DFT-HSE06 gives In substituting for P near the interface between Al2O3 and In-terminated InP(001) (7.8 Å into the InP from interface 2, the lower cation-terminated (001) face of InP against Al2O3, at a site bonded to 4 In) (remark: one site in one model; a metastable level; includes a wider rearrangement of the stack; its depth differs with its charge; this method missed its lab check; includes rebonding) a vertical level above valence band of InP (charge +4 to +3) of 0.77 eV, a relaxation energy after the vertical transition (charge +4 to +3) of 0.51 eV, a vertical level above valence band of InP (charge +3 to +4) of -0.26 eV, a relaxation energy after the vertical transition (charge +3 to +4) of 0.53 eV and a mass-weighted displacement ΔQ between the charge states (+4/+3) of 7.1 amu^½ Å.